[r2SCAN+rVV10] BaNiSb [P213]: 5p orbital population per Sb atom (occupied states) = 4.3, EF-referenced center of mass of the occupied Sb 5p partial DOS = -2.98 eV
[r2SCAN+rVV10] tetragonal BiGaAlSe4 [P4/nnc]: 4p orbital population per Ga atom (occupied states) = 1.7, 3p orbital population per Al atom (occupied states) = 1.7, 4p orbital population per Se atom (occupied states) = 4.5, occupied Se 4p band center relative to the valence band maximum = -2.11 eV
[r2SCAN+rVV10] monoclinic Al2SnOCl6 [P2_1/c]: 3p orbital population per Al atom (occupied states) = 0.8, occupied Al 3p band center relative to the valence band maximum = -3.37 eV, 5s orbital population per Sn atom (occupied states) = 1.9, occupied Sn 5s band center relative to the valence band maximum = -3.95 eV, 5p orbital population per Sn atom (occupied states) = 1.1, occupied Sn 5p band center relative to the valence band maximum = -2.56 eV
[DFT-r2SCAN] CrMn2ZnN [P4/mmm]: 3d orbital population per Cr atom (occupied states) = 5.1, EF-referenced center of mass of the occupied Cr 3d partial DOS = -2.29 eV, 3d orbital population per Mn atom (occupied states) = 5.6, EF-referenced center of mass of the occupied Mn 3d partial DOS = -3.00 eV, 3d orbital population per Zn atom (occupied states) = 10, EF-referenced center of mass of the occupied Zn 3d partial DOS = -7.43 eV
[DFT-r2SCAN] Ti3NbSn2 [Cmmm]: 5p orbital population per Sn atom (occupied states) = 3.1, EF-referenced center of mass of the occupied Sn 5p partial DOS = -3.20 eV
[DFT-r2SCAN] tetragonal Co2Pt3 [I4/mmm]: 3d orbital population per Co atom (occupied states) = 7.6, EF-referenced center of mass of the occupied Co 3d partial DOS = -2.83 eV, 5d orbital population per Pt atom (occupied states) = 9.0, EF-referenced center of mass of the occupied Pt 5d partial DOS = -3.63 eV
[r2SCAN+rVV10] tetragonal In15SnBi4 [P4/mmm]: 5s orbital population per In atom (occupied states) = 1.4, EF-referenced center of mass of the occupied In 5s partial DOS = -4.42 eV, 5p orbital population per In atom (occupied states) = 1.6, EF-referenced center of mass of the occupied In 5p partial DOS = -3.74 eV, 5s orbital population per Sn atom (occupied states) = 1.6, EF-referenced center of mass of the occupied Sn 5s partial DOS = -6.50 eV
[DFT-r2SCAN] trigonal Cs3PbZn2F9 [P-3m1]: 5p orbital population per Cs atom (occupied states) = 5.9, occupied Cs 5p band center relative to the valence band maximum = -5.96 eV, 6s orbital population per Pb atom (occupied states) = 1.8, occupied Pb 6s band center relative to the valence band maximum = -5.03 eV, 6p orbital population per Pb atom (occupied states) = 0.7, occupied Pb 6p band center relative to the valence band maximum = -4.19 eV